DFT results

- HgBiSb (C2/m): r2SCAN+rVV10 states at the Fermi level 0.22 per eV per atom
- Pd$_2$AuIn (Fm$\bar{3}$m): r²SCAN states at the Fermi level 0.36 per eV per atom
- Ca$_2$Zn$_5$Ge (Cmcm): r²SCAN states at the Fermi level 0.52 per eV per atom
- Ba$_5$Sn$_2$Bi$_5$ (C2/m): r2SCAN+rVV10 states at the Fermi level 0.32 per eV per atom
- LaRu$_2$Ga$_3$ (P6/mmm): r²SCAN states at the Fermi level 0.81 per eV per atom
- PdPtAu$_4$ (Amm2): r²SCAN states at the Fermi level 0.31 per eV per atom
- tetragonal Co2NiPtN (P4/mmm, No. 123): r²SCAN states at the Fermi level 0.83 per eV per atom
- SnSbTe$_2$ (P4/mmm): r2SCAN+rVV10 states at the Fermi level 0.58 per eV per atom
- La4RhAsTe2 (P2/m): r2SCAN+rVV10 states at the Fermi level 0.71 per eV per atom
- TaNbTe4 (P1): r2SCAN+rVV10 states at the Fermi level 0.36 per eV per atom
- CuSc$_6$Br$_{10}$ (P$\bar{1}$): r2SCAN+rVV10 states at the Fermi level 0.41 per eV per atom
- Dy$_3$Pt$_2$Ga$_9$ (Immm): r²SCAN states at the Fermi level 0.27 per eV per atom
- Y3Rh8Zn (R3m): r²SCAN states at the Fermi level 0.66 per eV per atom
- Ca2PdAu3Ga4 (P-4m2): r²SCAN states at the Fermi level 0.40 per eV per atom
- Ta6Ga5 (P63/mmc): r²SCAN states at the Fermi level 0.46 per eV per atom
- Ra2EuWO6 (Fm-3m): r²SCAN states at the Fermi level 0.22 per eV per atom